First-principles data

| Formula | Symmetry | Case | Functional | Remark | Overall reaction energy per atom removed [eV] |
|---|---|---|---|---|---|
| solid MnCl2 | R-3m | etch reaction MnCl2(s) + 2 PEt3(g) → MnCl2(PEt3)2(g) | r²SCAN+rVV10 | - | -0.20 |
| fluorinated monoclinic HfO2(-111), with 18.3 F per nm² | - | reaction Hf* + 4 F* + THF(g) → Hf vacancy + HfF4(THF)(g) at a top Hf atom (originally bonded to 6 F; already out on the surface, 6.3 Å from its lattice site), in a rebuilt form of the surface, 1.31 nm² cell | RPBE//r²SCAN+rVV10 | not checked against measurements; the surface has many rebuilt forms, and lower ones may exist; the surface is metastable, as it has a lower form | 0.39 |